| compound | space group | functional | remark | total (electronic + ionic) dielectric constant | experiment |
|---|---|---|---|---|---|
| SnHfSi2O8 | I-4m2, #119 | DFT (PBEsol) | - | 11.8 | - |
| InScO3 | R3c, #161 | DFT (PBE) | - | 17.7 | - |
| Al2GaSbAs2 | F222, #22 | DFT (PBE) | doubtful | 14.7 | - |
| AgLiNa3Cl3Br2 | Imm2, #44 | DFT (PBEsol) | - | 12.8 | - |
| B3 aluminum antimonide | - | DFT (PBE) | doubtful | 13.4 | static permittivity 11 (300 K) |
| BaCa3F4Cl4 | I4mm | r2SCAN meta-GGA | - | 13.0 | - |
| ordered Sn0.5Ge0.5F2 | C222_1, #20 | DFT (PBE) | doubtful | 20.3 | - |
| ordered Hf0.5Ti0.5O2 | P4/nbm, #125 | DFT (PBE) | - | 33.3 | Hf0.5Ti0.5O2 (Pbcn): static permittivity 33.3 (ceramic, quenched (high) form) |
| AlInO3 | R32, #155 | DFT (PBE) | - | 14.0 | - |
| scheelite-type silver perrhenate | - | DFT (PBEsol) | - | 9.5 | - |
| YLaI6 | R3, #146 | PBE+D3(BJ) | - | 7.5 | - |
| Ge2SnN4 | Pm, #6 | DFT (PBEsol) | doubtful | 18.3 | - |
| GaBP2 | R3m | DFT (PBEsol) | doubtful | 11.5 | - |
| ordered RbO3I0.5Br0.5 | R3m, #160 | r2SCAN meta-GGA | - | 6.7 | - |
| Rh4MgCaO8 | F-43m, #216 | DFT (PBE) | doubtful | 11.0 | - |
| AgBr (silver bromide) | F-43m, #216 | r2SCAN+D3(BJ) | - | 6.2 | AgBr (face centered cubic, Fm-3m): static permittivity 13.1 |
| HfSiC2 | R3m, #160 | DFT (PBEsol) | doubtful | 17.1 | - |
| YSc2InN4 | P2/m | DFT (PBEsol) | doubtful | 53.1 | - |
| LaSi2TaO8 | I-4m2, #119 | DFT (PBEsol) | - | 14.9 | - |
| ZrSrO2 | R3m, #160 | DFT (PBEsol) | doubtful | 25.3 | - |
| GaAl2BAs4 | P-42m, #111 | DFT (PBEsol) | doubtful | 13.8 | - |
| TiZr2Ba3O9 | P-3m1, #164 | DFT (PBE) | - | 158.1 | - |
| SnHfO4 | Pmmm, #47 | DFT (PBEsol) | - | 18.1 | - |
| Sc3InGa2N6 | R3 | r2SCAN+D3(BJ) | - | 12.4 | - |